{"compound": "amorphous In-Zn mixed oxide with a molar In-to-Zn ratio of 1:2", "system": "Zn atom (bonded to 4 O at 1.94 to 2.13 Å), defect-free, quenched sample 1", "method": "r2SCAN", "remark": "such values missed their lab check; a learned potential made the glass", "C_Q(⁶⁷Zn) [MHz]": 23.1, "EFG asymmetry parameter η": 0.47}